antiferroelectric PbZrO₃, hafnium incorporated on the zirconium sublattice; r2SCAN, against HSE06's band edges; defect's donor level, below the conduction-band bottom 3.57 eV; defect's acceptor level, above the valence-band top 3.81 eV; defect's deepest level, from the nearer band edge 0.29 eV; peak of the defect's emission 2.66 eV; defect's classical barrier to capture 2.17 eV